Calculated properties

| crystal | symmetry | method | result |
|---|---|---|---|
| NiCr5Se8 | P2/m, no. 10 | r2SCAN | density of electronic states g(E) within roughly 0.4 eV on either side of the Fermi level 0.342 states/eV per atom; DOS spin polarization near EF 9.09 %; highest spin moment of any atom 3.567 Bohr magnetons |
| HgCd3Se2Te2 | Amm2, no. 38 | PBEsol | volume per atom 31.3 Å3/atom |